First-principles data

PBEsol predicts that AlCoMn in #107 has a magnetic moment of 1.0 μB/atom.
PBEsol gives TaFe6Ga in P4/mmm a magnetic moment of 1.4 μB/atom.
HSE06 predicts that Ga2Al2BP5 in #160 (R3m atomic arrangement with 29% mixed pairs) has an E_form of -0.4 eV per atom.
TM predicts that Ta2Ru4NiRh in P4/mmm has a density of states within about 0.2 eV of the Fermi energy of 0.933 states/eV per atom.